formula	case	theory	remark	reverse H/D kinetic isotope effect at 125 °C	reverse H/D kinetic isotope effect at 400 °C
O vacancy near the interface of orthorhombic Hf0.5Zr0.5O2(100) on amorphous Al2O3	0.8 Å into the orthorhombic Hf0.5Zr0.5O2 from interface 1, total charge +1, reaction: H in the O vacancy → the vacancy + H on a nearby anion	r2SCAN + harmonic transition-state theory	one path at one site in one model; a higher saddle may be missing; the products have a lower arrangement; only H's modes are counted; no tunnelling; not checked against measurements	1.2	1.2